Computed values

EAM (force field) gives the (112̄0) NiPdCo₂ surface (P6̄m2) (slab thickness = 5.1 Å) a surface formation energy of 1.95 J m-2. DFT-r2SCAN gives the (001) surface of MgZnSi2O6 (C2/c) (9.9 Å film) a surface formation energy of 1.37 J m-2. bond-order (force field) gives the (010) surface of CdZn3Te4 (Cm) (10.9 Å film) a surface formation energy of 0.68 J m-2. DFT-HSE06 gives the (100) Mo₃WNb surface (I4mm) (slab thickness = 7.9 Å) (remark: doubtful: it includes the strain energy of another functional's geometry) a surface formation energy of 3.84 J m-2. DFT-r2SCAN gives the (010) PdTl₂ClBr₃ surface (Amm2) (slab thickness = 15.2 Å) a surface formation energy of 0.19 J m-2. DFT-HSE06 predicts that the (010) surface of K2HOBr (P21/m) (8.4 Å film) has a surface formation energy of 0.24 J m-2. MACE-MPA-0 (machine-learned potential) gives the (11-20) surface of UPt (R-3m) (7.1 Å film) a surface formation energy of 1.56 J m-2. vdW-DF3-opt2 predicts that the (100) Cu₂Nb surface (I4/mmm) (slab thickness = 6.8 Å) (remark: doubtful: it includes the strain energy of another functional's geometry) has a surface formation energy of 2.34 J m-2. DFT-r2SCAN gives the (101̄0) Cs₃ClBr₂ surface (P3̄m1) (slab thickness = 4.3 Å) a surface formation energy of 0.21 J m-2. PET-OMat-S (machine-learned potential) gives the (001) Au₆Pd₂Cr surface (C2/m) (slab thickness = 12.1 Å) (remark: not the ground state) a surface formation energy of 1.05 J m-2. DFT-PBEsol gives the (100) Nb₅Ta₆ surface (C2/m) (slab thickness = 17.6 Å) a surface formation energy of 2.78 J m-2. MACE-MPA-0 (machine-learned potential) gives the (101̄0) Mn₂Ge surface (P6̄2m) (slab thickness = 5.6 Å) a surface formation energy of 1.55 J m-2. r2SCAN+SOC predicts that the (110) surface of Ir3PtGa4 (P4/mmm) (10.3 Å film) (remark: doubtful: it includes the strain energy of another functional's geometry) has a surface formation energy of 1.51 J m-2. DFT-r2SCAN gives the (100) CdCaBaAs₂ surface (Cmc2₁) (slab thickness = 6.6 Å) a surface formation energy of 0.88 J m-2. DFT-r2SCAN predicts that the (110) Zn₄NiMg₅ surface (P4/mmm) (slab thickness = 4.5 Å) (remark: doubtful: the cells may differ in a second way, such as a distortion that only some of them made, so their differences needn't come from the stated change) has a surface formation energy of 0.86 J m-2. MEAM (force field) predicts that the (101) Mn₄Cr₃ surface (I4/mmm) (slab thickness = 8.2 Å) has a surface formation energy of 1.97 J m-2.